Computed values

When a Ga vacancy with added 2 H near the interface of amorphous Al2O3 on amorphous InGaZnO4 (2.2 Å into the amorphous InGaZnO4 from interface 1) is calculated with HISS (remark: one site in one model; the passivant doesn't stay bonded at the defect; includes a wider rearrangement of the stack; an unsure charge correction; the same calculation in HSE06 missed its lab check), the E(+5/+1) − E_V, with E_V of amorphous InGaZnO4 is 1.73 eV and the E(+1/-1) − E_V, with E_V of amorphous InGaZnO4 is 2.14 eV. When a complex of a Si vacancy and added H near the a-SiO2/a-InGaZnO4 heterointerface (1.8 Å into the a-SiO2 from interface 1) is calculated with r2SCAN (remark: one site in one model; one charge is only metastable; includes a wider rearrangement of the stack; a broken-symmetry spin state; the same calculation in HSE06 missed its lab check), the E(+2/+1) − E_V, with E_V of amorphous InGaZnO4 is -0.81 eV. We ran r2SCAN on carbon on the oxygen site near the interface of a-HfO2 on a-InGaZnO4 (6.7 Å into the a-InGaZnO4 from interface 1) (remark: one site in one model; one charge is only metastable; a nearby site is lower; a lower state of another sort isn't counted; includes a wider rearrangement of the stack; the same calculation in HSE06 missed its lab check) and found that its E(+4/+3) − E_V, with E_V of amorphous InGaZnO4 is 2.80 eV.